Calculated properties

Compound  Space group  Case  Method  Remark  Result
hafnium indium carbide MAX phase  -  -  DFT (PBEsol)  -  density of states within about 0.2 eV of the Fermi level 0.242 states/eV per atom
tetragonal Al5PtTi  P4/mmm  -  r2SCAN meta-GGA  -  density of states within about 0.2 eV of the Fermi level 0.449 states/eV per atom
AuZnIn2  P63/mmc  -  optB88-vdW  -  density of states within about 0.2 eV of the Fermi level 0.345 states/eV per atom
rhombohedral Al3VZr2  R-3m  -1.2% uniaxial deformation along [0001]  DFT-LDA  -  density of states within about 0.2 eV of the Fermi level 1.043 states/eV per atom; largest spin moment on one atom 0.000 μB; spin polarisation near the Fermi level -2.17 %
hexagonal Hg3Pt2Sr  P6/mmm  -  mBEEF  -  density of states within about 0.2 eV of the Fermi level 0.370 states/eV per atom
tetragonal C3Hf2Ti  I4/mmm  using the Hf2ZrC3 cell parameters  DFT (PBEsol)  -  density of states within about 0.2 eV of the Fermi level 0.147 states/eV per atom; Drude plasma energy (mean over directions) 3.156 eV; Drude plasma energy (in the basal plane) 3.124 eV; Drude plasma energy (along c) 3.219 eV; resistivity times mean free path, ρλ (mean over directions) 29.09 10⁻¹⁶ Ω m²; resistivity times mean free path, ρλ (in the basal plane) 29.66 10⁻¹⁶ Ω m²
ZrTiNi2Ge4  P4mm  at 5 GPa  rev-vdW-DF2  -  density of states within about 0.2 eV of the Fermi level 0.682 states/eV per atom
rhombohedral AlCTi2  R3m  -  DFT-LDA  -  density of states within about 0.2 eV of the Fermi level 0.366 states/eV per atom; mean Fermi velocity 3.927 10⁵ m/s
NiCu  P-6m2  -  DFT-LDA  -  density of states within about 0.2 eV of the Fermi level 0.880 states/eV per atom; mean Fermi velocity 3.355 10⁵ m/s
orthorhombic Ge6Ta2Zr  C222  -  WC  -  density of states within about 0.2 eV of the Fermi level 0.269 states/eV per atom
TaCu3Zn2  P4/mmm  -  WC  -  density of states within about 0.2 eV of the Fermi level 0.408 states/eV per atom
tetragonal HfLiNi  I4mm  -  AM05  -  density of states within about 0.2 eV of the Fermi level 0.505 states/eV per atom; mean Fermi velocity 3.491 10⁵ m/s
tetragonal GaTaY  P4/nmm  using the ScTaGa cell parameters  HSE12s  -  density of states within about 0.2 eV of the Fermi level 0.508 states/eV per atom
monoclinic Ba2CaNbO6  C2/m  -4.5% strain along [100], no Poisson relaxation  LAK  -  density of states within about 0.2 eV of the Fermi level 0.933 states/eV per atom
hexagonal SiC (silicon carbide)  P-6m2  -  r2SCAN meta-GGA  -  density of states within about 0.2 eV of the Fermi level 0.261 states/eV per atom; mean Fermi velocity 11.45 10⁵ m/s; energy relative to the P63mc structure 1481 meV/atom
Ni3Sn-type lanthanum trialuminide  P6_3/mmc  -  DFT (PBEsol)  doubtful  density of states within about 0.2 eV of the Fermi level 0.324 states/eV per atom
tetragonal LaPtScSi2  I-4m2  -  HSE06 hybrid DFT  -  density of states within about 0.2 eV of the Fermi level 0.232 states/eV per atom
trigonal BaCaSi4  P-3m1  -  WC  -  density of states within about 0.2 eV of the Fermi level 0.252 states/eV per atom
tetragonal BaCa2CuLa  P4/mmm  -  HSE06 hybrid DFT  -  density of states within about 0.2 eV of the Fermi level 0.926 states/eV per atom
hexagonal Al2CuSi  P6_3/mmc  -  HSE06 hybrid DFT  -  density of states within about 0.2 eV of the Fermi level 0.325 states/eV per atom; elastic constant C11 76.53 GPa; elastic constant C12 119.9 GPa; elastic constant C13 78.58 GPa; elastic constant C33 76.42 GPa; elastic constant C44 24.57 GPa
β-molybdenum digermanide  -  +4.5% shear, axes [001] and [100]  MS-B86bl  -  density of states within about 0.2 eV of the Fermi level 0.192 states/eV per atom; mean Fermi velocity 4.149 10⁵ m/s; energy relative to the unstrained cell 16.61 meV/atom; shear stress 7.493 GPa
monoclinic AsLa4PSb2  P2/m  +1% uniaxial deformation along [001]  HSE06 hybrid DFT  -  density of states within about 0.2 eV of the Fermi level 0.059 states/eV per atom; energy relative to the unstrained cell 0.803 meV/atom; uniaxial stress, positive in tension 0.839 GPa
tetragonal HgPtTi  P4/nmm  +2.4% shear, axes [100] and [001]  rMS-RPBEl  -  density of states within about 0.2 eV of the Fermi level 0.783 states/eV per atom; energy relative to the unstrained cell 0.971 meV/atom; shear stress 0.896 GPa
cubic NbO (niobium monoxide)  Pm-3m  +1% strain along [111], no Poisson relaxation  r2SCAN meta-GGA  -  density of states within about 0.2 eV of the Fermi level 0.337 states/eV per atom; Drude plasma energy (mean over directions) 5.282 eV; Drude plasma energy (in the basal plane) 5.285 eV; Drude plasma energy (along c) 5.276 eV; resistivity times mean free path, ρλ (mean over directions) 11.38 10⁻¹⁶ Ω m²; resistivity times mean free path, ρλ (in the basal plane) 11.41 10⁻¹⁶ Ω m²
orthorhombic Cd3S2Se  Immm  -  vdW-DF3-opt2  -  density of states within about 0.2 eV of the Fermi level 0.200 states/eV per atom
hexagonal BaNi  P6_3/mmc  -  DFT (PBEsol)  -  density of states within about 0.2 eV of the Fermi level 0.748 states/eV per atom
Sc3Zn4Si2  P-62m  -  r2SCAN meta-GGA  -  density of states within about 0.2 eV of the Fermi level 0.343 states/eV per atom
cubic InMgY2  Fm-3m  -  r2SCAN-L  -  density of states within about 0.2 eV of the Fermi level 0.689 states/eV per atom; mean Fermi velocity 3.100 10⁵ m/s
rhombohedral CuLaO3  R-3c  biaxial ε_∥ = -0.5%, (10-10) plane  TM  -  density of states within about 0.2 eV of the Fermi level 0.270 states/eV per atom
Hf2TaN  Cmmm  on the lattice of Hf2ZrN  HSE06 hybrid DFT  -  density of states within about 0.2 eV of the Fermi level 0.368 states/eV per atom
tetragonal AgAuSn2  P4/mmm  using the AgInSn2 cell parameters  r2SCAN meta-GGA  -  density of states within about 0.2 eV of the Fermi level 0.430 states/eV per atom
orthorhombic MoN2Ti3  Imm2  -  WC  doubtful: the average over energy may be far from the value at the Fermi level itself, and can even change the other way  density of states within about 0.2 eV of the Fermi level 0.713 states/eV per atom